Computed values

PaGeV$_2$O$_8$ (space group Cmm2) by r2SCAN+U => asymptotic Curie temperature -165 K
V$_5$Fe$_2$ intermetallic (space group C2/m) by r2SCAN => C$_{11}$ 270 GPa, C$_{12}$ 73.7 GPa, C$_{13}$ 78.7 GPa, C$_{22}$ 254 GPa, C$_{23}$ 61.2 GPa, C$_{33}$ 246 GPa